{"compound": "C5 Mo1 Ti4", "space_group": "P6_3/mmc", "system": "temperature: 300", "method": "scattering in proportion to the density of states in r²SCAN with spin-orbit coupling", "Seebeck coefficient S at room temperature and zero doping for a scattering rate proportional to the density of states [uV/K]": 23}
{"compound": "B20 CoSi", "space_group": "P213", "system": "temperature: 300", "method": "scattering in proportion to the density of states in r²SCAN", "Seebeck coefficient S at room temperature and zero doping for a scattering rate proportional to the density of states [uV/K]": -83}
{"compound": "HfNiGe", "space_group": "Pnma", "system": "temperature: 300", "method": "scattering in proportion to the density of states in r²SCAN with spin-orbit coupling", "Seebeck coefficient S at room temperature and zero doping for a scattering rate proportional to the density of states [uV/K]": 15}
{"compound": "Cu2 Ge1 S1 Se2", "space_group": "Cc", "system": "temperature: 300", "method": "scattering in proportion to the density of states in r²SCAN with spin-orbit coupling", "Seebeck coefficient S at room temperature and zero doping for a scattering rate proportional to the density of states [uV/K]": -181}